LuNiGa2 (Cmcm), r2SCAN structure, axes a < c < b
functional: r²SCAN + spin-orbit coupling + Boltzmann transport with a constant relaxation time
remark: the same calculation in r2SCAN missed its lab check on Hall coefficients for a constant mean free path
ordinary weak-field Hall coefficient at 295 K (negative if electron-like) (field along a): 1.38 ×10⁻¹⁰ m³/C
ordinary weak-field Hall coefficient at 295 K (negative if electron-like) (field along b): 5.19 ×10⁻¹⁰ m³/C
ordinary weak-field Hall coefficient at 295 K (negative if electron-like) (field along c): 3.77 ×10⁻¹⁰ m³/C
ordinary weak-field Hall coefficient at 295 K (negative if electron-like) (averaged over directions): 3.45 ×10⁻¹⁰ m³/C

N(CH3)3 adsorbed on Ni-terminated δ-Ni2Si(100) (axes b < a < c)
functional: detailed balance with unit sticking on optB88-vdW//rev-vdW-DF2
remark: the same calculation in rev-vdW-DF2 missed its lab check on binding energies
log10 of the desorption rate constant in s⁻¹ (200 °C): 1.0
log10 of the desorption rate constant in s⁻¹ (300 °C): 3.7
log10 of the desorption rate constant in s⁻¹ (400 °C): 5.6

AbbA BccB stacking configuration of a parallel InSe bilayer, at 1 GPa vertical pressure, sites listed from the bottom up, capitals for anions
functional: DFT-LDA
remark: not checked against measurements
interlayer spacing between the facing atomic planes: 2.723 Å
electrostatic potential step (vacuum above minus below): -18.6 mV
interlayer shear mode of rigid layers: 17.7 cm-1
interlayer breathing mode of rigid layers: 31.0 cm-1
mean electrostatic potential at the upper layer's atoms minus the lower's: -20.6 mV

Mo(NH<sub>2</sub>)Cl<sub>3</sub>* dissociation to MoCl<sub>3</sub>* + NH<sub>2</sub>* on β-Mo<sub>2</sub>N(001) (Mo/N termination)
functional: rev-vdW-DF2
Mo-N distance in the transition state (breaking bond): 2.72 Å
magnitude of the transition state's imaginary frequency (rigid slab): 149 cm-1
net Bader charge on the adsorbate in the transition state: -1.37 e
zero-point correction to the forward barrier: -0.04 eV

amorphous SiO<sub>2</sub> surface at a coverage of 4.1 OH per nm², Si atom (in C3H9Si; bonded to 3 C, and to O of the surface) of the adsorbed product of the step O-H* + SiMe3Cl → O-SiMe3* + HCl, adsorbate coverage of 0.69 per nm²
functional: HSE06 ΔSCF on r²SCAN+rVV10 geometries
remark: not checked against measurements; one small patch, and a learned potential made the glass; the surface is metastable, as it has a lower form; the product may have lower forms
core-level Si 2p3/2 binding-energy shift (relative to Si bonded to 3 C and Cl in gaseous SiMe3Cl): -0.33 eV

solid In(C9H19N)(C3HF6O)3 (C9H19N has SMILES CC1(C)CCCC(C)(C)N1, C3HF6O has SMILES [O-]C(C(F)(F)F)C(F)(F)F), crystalline molecular solid, P21/c symmetry, primitive-cell Z = 4
functional: rev-vdW-DF2
density: 1.901 g/cm³
lattice constant along the unique axis: 11.305 Å
lowest optical phonon wavenumber at Γ: 15 cm-1

interstitial F in amorphous In-Ga-Zn oxide (In:Ga:Zn = 1:1:2), at a site where it rests at charge -1 as a fluoride ion, with F bonded to Zn at 2.01 Å, In at 2.16 Å, Fermi level at the conduction band minimum, against ½F2
functional: HISS
remark: a learned potential made the glass; not checked against measurements; one site in one model
formation energy (charge -1): -4.19 eV

ethanethiol on the clean Ru(0001) surface, molecular adsorbate, areal density 0.99 nm⁻²
functional: RPA@PBEsol//r²SCAN+rVV10
remark: this method missed its lab check; at best metastable, as a reacted form is lower in r2SCAN+rVV10
adsorption energy (negative if bound): -1.47 eV

Ir (Fm-3m), (223) surface, unreconstructed, vicinal to (111)
functional: DFT (PBEsol)
remark: not checked against measurements
surface energy: 3.00 J/m2

clean (110) facet of Mo, inhibitor layer of butanethiol (bound by BuSH → C4H9S* + ½ H2), 1.54 nm² of surface per supercell
functional: r²SCAN+rVV10
remark: this method missed its lab check on layers' densities and losses
reaction energy per added molecule (from 0 to 0.7 per nm²): -3.02 eV
reaction energy per added molecule (from 0.7 to 1.3 per nm²): -2.99 eV
reaction energy per added molecule (from 1.3 to 2 per nm²): -2.92 eV
reaction energy per added molecule (from 2 to 2.6 per nm²): -3.06 eV
reaction energy per added molecule (from 2.6 to 3.3 per nm²): -2.61 eV
reaction energy per added molecule (from 3.3 to 3.9 per nm²): -2.76 eV

gaseous SOF, name: fluorooxosulfur
functional: B2GP-PLYP-D3(BJ)//ωB97X-D3(BJ)
remark: not checked against measurements
vertical ionization energy: 10.00 eV
adiabatic ionization energy: 9.80 eV
vertical electron affinity: 0.92 eV
anion vertical detachment energy: 1.56 eV

SiCl<sub>4</sub> on hydroxylated h-La<sub>2</sub>O<sub>3</sub>(0001) (10.0 OH/nm²), molecular adsorbate, areal density 0.83 nm⁻²
functional: RPA+rSE@PBEsol//r²SCAN+rVV10
remark: not checked against measurements; one of several forms of this termination; the surface is metastable, as it has a lower form; at best metastable, as a reacted form is lower in r2SCAN+rVV10; a bond of the surface opens
adsorption energy (negative if bound): -2.38 eV

SiH<sub>4</sub>/β-Ga<sub>2</sub>O<sub>3</sub>(010) (clean surface), molecular adsorbate, areal density 0.73 nm⁻²
functional: r²SCAN+rVV10
remark: partly dissociated, with a bond stretched by over 18%; the surface is metastable, as it has a lower form; at best metastable, as a reacted form is lower in r2SCAN+rVV10
shortest bond from adsorbate Si to surface O: 1.82 Å
shortest bond from adsorbate H to surface Ga: 1.69 Å
largest change in Si-H bond length on adsorption: 0.291 Å

W6 cluster adsorbed on clean AlN(10-10), minimum-energy surface-parallel geometry
functional: r²SCAN+rVV10
remark: the flat form isn't level
shortest W-W distance within the cluster: 2.31 Å
shortest distance to a surface N atom: 1.98 Å
net Bader charge on the cluster: 0.40 e
net Hirshfeld spin moment on the cluster: 4.1 μB
adhesion energy against the free cluster frozen in this shape (positive if bound): 13.64 eV

amorphous TiO2 with 4.1 OH per nm², reaction Ru(tmm)(CO)3 → Ru(tmm)(CO)2* + CO (Ru(tmm)(CO)3 = tricarbonyl(trimethylenemethane)ruthenium) at a full inhibitor layer of butanethiol (bound by BuSH + OH* → C4H9S* + H2O; 2.7 per nm²), 1.46 nm² cell
functional: HSE06-D3(BJ)//r²SCAN+rVV10
remark: not checked against measurements; one patch of a glass that a learned potential made
transition-state energy (relative to the separated reactants): 1.24 eV
activation barrier (from the adsorbed state): 2.07 eV
shift of the transition-state energy by the inhibitor (inhibited less uninhibited surface, each at its best site): 0.44 eV
reaction energy (from the separated reactants to the adsorbed products): 0.94 eV
reaction energy (from the separated reactants to the separated products): 0.95 eV

amorphous InGaZnO4, O atom (bonded to 1 In and 3 Zn; 2.59 Å from the defect) at an O vacancy (charge 0; the missing O was bonded to 2 In, 1 Ga and 1 Zn; nearest metals In at 2.1 Å, Zn at 2.2 Å, In at 2.3 Å, Ga at 2.4 Å and Zn at 3.3 Å)
functional: r2SCAN meta-GGA
remark: such values missed their lab check; a learned potential made the glass
quadrupole coupling C_Q of ¹⁷O: -1.96 MHz
field-gradient asymmetry η: 0.74